Computed values

With SevenNet-0 (machine-learned potential), we obtain for Al2GaBNSb3 in Amm2 a G_Hill of 16.17 GPa and a polycrystalline Young's modulus (Hill) of 44.11 GPa.